Calculated properties

Ga₁₆Pt₁₆Ta₁₅Ti in I4̄3m / DFT (PBEsol) / average volume per atom: 18 Å³ per atom
KNbN2 in P41212 / DFT (r2SCAN) / magnetic moment: 0.0 μB/atom
Sc2Te3 in R-3m, (0001) surface / r2SCAN+rVV10 / ionization potential: 5.6 eV
BaPdSe₂ in Cmcm / DFT (r2SCAN) / magnetic moment: 0.0 μB/atom
Be₃Pd₂Rh₃ in P4/mmm / DFT (LDA) / bulk modulus B: 239 GPa
Ti4Ge7TcF32 in Pm / r2SCAN+rVV10 (remark: the magnetic order is undecided) / largest atom-resolved magnetic moment: 3.38 Bohr magnetons / spontaneous magnetization: 0.09 T / energetic preference for ferromagnetism over the lowest-lying alternative ordering: 0.0 meV per magnetic atom
lithium hexachlorohafnate (Li₂HfCl₆) in P3̄1m, (0001) face / r2SCAN+rVV10 / IE (semilocal DFT): 8.49 eV / EA (semi-local DFT): 4.34 eV
Ca₂₃O₄₈PbPoW₇ in P1̄ / r2SCAN, from the elastic constants / vL (polycrystal): 6.35 km/s / shear-wave speed in the polycrystal: 3.51 km/s / ΘD (elastic): 493 K